Li4Br3F (Pmn21) by DFT-r2SCAN → conduction-band effective mass 0.48 mₑ
Ge2Sb2Se5 (P-3m1) by r²SCAN+rVV10 → conduction-band effective mass 0.21 mₑ
Rb2VCl3F (Immm) by r²SCAN+U+rVV10 → conduction-band effective mass 1.50 mₑ
Sr(OH)Cl (P63mc) by DFT-r2SCAN → conduction-band effective mass 0.43 mₑ
Na2LiRhH6 (P-3m1) by DFT-r2SCAN → conduction-band effective mass 0.58 mₑ
Fe(SO4)2 (P1) by r²SCAN+U → conduction-band effective mass 14.00 mₑ
Na4YNp3Se8 (R-3m) by r²SCAN+rVV10 → conduction-band effective mass 0.48 mₑ
C2H2KN5O2 (P2_1/c) by r²SCAN+rVV10 → conduction-band effective mass 21.00 mₑ
RbBaPaS4 (I4mm) by r²SCAN+rVV10 → conduction-band effective mass 2.70 mₑ
YScN2 (R-3m) by DFT-r2SCAN → conduction-band effective mass 0.24 mₑ
LuAgOTe (P4/nmm) by DFT-r2SCAN → conduction-band effective mass 0.22 mₑ
YMg3P3 (P6_3/mmc) by DFT-r2SCAN → conduction-band effective mass 0.50 mₑ